Calculated properties

* Ti2Hf3CN4 (P-6m2, hexagonal): DFT-r2SCAN (remark: without LO-TO splitting) highest optical phonon frequency at Γ 626 cm⁻¹